First-principles data

| Compound | Space group | System | Method | Remark | Result |
|---|---|---|---|---|---|
| CsRbLi₂GeO₄ | P1̄ | cell parameters taken from CsRbLi₂SiO₄ | HSE | - | theoretical bandgap 5.78 eV |
| Sb₂Te₃ | R3̄m | - | OFR2 | - | near-Fermi-level density of states (DOS, window half-width ≈ 0.2 eV) 0.292 states/eV per atom |
| Mg₂CdZnO₄ | P3m1 | +2.4% equibiaxial strain in (0001), other strain components zero | rSCAN | - | orientationally averaged effective hole mass (harmonic average) 1.052 mₑ |
| Ti₅Ni₂Si₂Ge₂ | P3m1 | - | r²SCAN | - | theoretical bandgap 0.00 eV |
| WSn₂S₄Se₂ | C2/m | - | rVV10 | - | atomic volume 23.5 Å³/atom |
| Ba₅YC₆ | C2/m | uniaxially strained by -1.5% along [010] | GGA-PBEsol | - | theoretical bandgap 0.00 eV |
| WMoCo2 | P4/mmm | - | SevenNet-l3i5 (machine-learned potential) | - | formation energy 0.04 eV atom⁻¹ |
| Ag₂CuAl₄ | R3m | -2% (0001) biaxial strain | r²SCAN | doubtful | near-Fermi-level density of states (DOS, window half-width ≈ 0.2 eV) 0.264 states/eV per atom |
| C₆H₈O₂ | C2/c | 8 GPa | rVV10 | - | frequency of the lowest Γ-point optical mode (negative values denote imaginary frequencies) 73.92 1/cm |
| SrPtTl₆ | P4/mmm | - | GGA-PBEsol | - | atomic volume 28.5 Å³/atom |
| MgBe₄SSe₄ | R3m | +3% equibiaxial strain in (101̄0), other strain components zero | GW (G₀W₀@r²SCAN) | - | theoretical bandgap 3.45 eV |
| Ag₄TeO₄S | P2₁3 | 20 GPa | HSE | - | theoretical minimum direct band gap 2.362 eV |
| K2TeBrCl5 | I4mm | -2.4% uniaxial strain along [100] | PET-OMat-S (machine-learned potential) | - | atomic volume 32.6 Å³/atom |
| WRu3IrSi5 | P4mm | - | GGA-PBEsol | - | frequency of the lowest Γ-point optical mode (negative values denote imaginary frequencies) 53.87 1/cm |
| Hf₅Mo₂ | I4/mmm | cell parameters taken from Ti₅Mo₂ | r²SCAN | - | mean distance to the closest neighbouring atom 2.762 Å; average distance from the Hf site to its first coordination shell 2.979 Å |
| Cu₄Sb₄Se₃STe₄ | Pm | -3% equibiaxial strain in (001), other strain components zero | r²SCANh | - | theoretical bandgap 0.99 eV |
| Sc₃Se₂S₂ | C2/m | uniaxially strained by +1% along [010] | r²SCAN | - | unit-cell parameter a 13.92 Å; lattice constant b 3.834 Å; c 6.561 Å; density ρ 3.773 g cm⁻³; mean distance to the closest neighbouring atom 2.612 Å; shortest Sc–neighbor distance in the first coordination shell 2.556 Å |
| CaLaMn4Ge4 | P4/mmm | - | r²SCAN | - | net spin moment 1.57 μ_B/atom |
| beta-Y₂NCl₃ | - | +2.4% [010] uniaxial strain, lateral dimensions fixed | r²SCAN | - | orientationally averaged effective hole mass (harmonic average) 2.647 mₑ; total energy per atom referenced to zero strain 3.608 meV per atom; uniaxial stress (tension positive) 2.239 GPa |
| Zr₃As | I4̄ | - | r²SCAN | - | near-Fermi-level density of states (DOS, window half-width ≈ 0.4 eV) 0.745 states/eV per atom |
| Cd₄S₂SeTe | P3m1 | - | r²SCAN | without LO-TO splitting | ω_max(Γ) 287 1/cm |
| In₂Ga₃P₄Sb | R3m | uniaxially strained by -1.5% along [112̄0] | PET-MAD-S 1.6 (machine-learned potential) | - | total energy per atom referenced to zero strain 1.645 meV per atom; uniaxial stress (tension positive) -1.426 GPa |
| CsBe₄As₃ | P4/mmm | uniaxially strained by -1.5% along [001] | GLLB-SC | - | CBM effective mass 0.37 mₑ |
| Li₂CdSi | Fm3̄m | - | DFT-LDA | - | near-Fermi-level density of states (DOS, window half-width ≈ 0.2 eV) 0.314 states/eV per atom; avg. Fermi velocity vF 8.551 10⁵ m/s; Hill-averaged shear modulus GH 26.48 GPa; Hill-averaged Young's modulus 69.12 GPa; C11 66.92 GPa; C12 55.29 GPa |
| RbGeCl₃ | Amm2 | - | GGA-PBEsol | without LO-TO splitting | ω_max(Γ) 266 1/cm |
| ZrB₁₂ | Fm3̄m | -1% (001) biaxial strain | HSE | - | near-Fermi-level density of states (DOS, window half-width ≈ 0.4 eV) 0.085 states/eV per atom; total energy per atom referenced to zero strain 2.729 meV per atom; direction-averaged in-plane stress σip (positive for tension) -5.762 GPa |
| Sc₂NiGaO₆ | R3 | - | CHGNet 0.3.0 (machine-learned potential) | - | Hill-averaged shear modulus GH 46.38 GPa; Hill-averaged Young's modulus 119.9 GPa; C11 199.4 GPa; C12 95.51 GPa; C13 54.81 GPa; C33 112.0 GPa |
| La₂PdAs₂ | P6₃/mmc | 0.5 GPa | r²SCAN | - | atomic volume 25.2 Å³/atom |
| C₁₄H₄Se₁₂ | P1̄ | - | rVV10 | - | theoretical minimum direct band gap 0.866 eV |
| Ni₂B | P6₃/mmc | - | r²SCAN+SOC | - | near-Fermi-level density of states (DOS, window half-width ≈ 0.2 eV) 0.618 states/eV per atom |
| Ba₂LuWO₆ | P4/mmm | ordering with P4/mmm symmetry, 33% of pairs unlike | GGA-PBEsol | - | atomic volume 14.3 Å³/atom |
| InSn₃ | I4̄2d | - | MACE-MPA-0 (machine-learned potential) | - | C44 4.35 GPa; Hill-averaged Poisson ratio 0.405; longitudinal sound velocity vl (polycrystalline) 2.683 km/s; transverse wave speed cT in a polycrystalline solid 1.073 km/s; θD from elastic constants 118.8 K |